Simulation summary

LDA run on Gd,Si-codoped polar orthorhombic (Pca2_1) ZrO2 with Gd on 12.5% and Si on 6.25% of the cation sites and compensating vacancies on 3.12% of the O sites, σ = 0, Zr26Gd4Si2O62 SQS (one configuration), monodomain, direction 1 = longest axis, direction 3 = +P defined from the fluorite structure (remark: not checked against measurements; the polar phase is strongly distorted) finished: elastic tensor component C44 = 58 GPa, elastic tensor component C55 = 58 GPa, elastic tensor component C66 = 79 GPa
r²SCAN run on polar orthorhombic (Pca21) ZrO2 with S on 3.12% of the anion sites, fully relaxed (zero stress), Zr32O62S2 supercell, single ferroelectric domain, Voigt axes 1 ∥ long lattice vector and 3 ∥ P counted from fluorite (remark: not checked against measurements) finished: elastic tensor component C44 = 73 GPa, elastic tensor component C55 = 84 GPa, elastic tensor component C66 = 118 GPa